Computed values

Formula  Space group  Case  Method  Result
MgRuGa$_2$  P2$_1$/c, No. 14  (010)-oriented surface, 11.1 Å film  r²SCAN  work function 4.63 eV
quadruple perovskite SrFe$_4$Cu$_3$O$_{12}$  -  V$_{\mathrm{O}}^{0}$ center, 40-atom cell  BEEF-vdW  density of states within about 0.4 eV of the Fermi level 0.499 states/eV per atom; spin polarisation near the Fermi level -20.69 %; net spin moment of the cell 23.89 μB; largest spin moment on one atom 3.038 μB